[r2SCAN+D4] 3R-InSe, ultrathin sheet, 1 layer thick: mean electron effective mass = 0.20 electron masses
[DFT (r2SCAN)] ZrTiS6, sheet: mean electron effective mass = 0.68 electron masses
[DFT (PBEsol)] Sr2HfZrO6 (space group R3m): mean electron effective mass = 0.64 electron masses
[DFT (PBEsol)] SnPtSeS3, sheet: mean electron effective mass = 0.62 electron masses